Simulation summary

Compound; Method; Remark; Energy required to break the bond at T = 0 K [eV]
gas-phase dissociation FeCpMe(CO)2 → FeCpMe(CO) + CO; B2GP-PLYP-D3(BJ)//ωB97X-D3(BJ); not checked against measurements; 2.14